First-principles data

Task: estimate the LDA on r²SCAN+rVV10 geometries result for an isolated HfO<sub>2</sub>(010) slab of 6 cation layers cleaved from the bulk polar orthorhombic Pmn21 phase (indices for (a, b, c) = (3.4, 5.1, 3.8) Å, 1 H<sub>2</sub>O(ads) per 26 Å² on each side) (remark: not checked against measurements).
Answer: E<sub>form</sub> from bulk monoclinic P21/c and free molecular H<sub>2</sub>O at 0 K 185.7 meV per cation and E(parent bulk) − E(monoclinic P21/c bulk) 101.0 meV per cation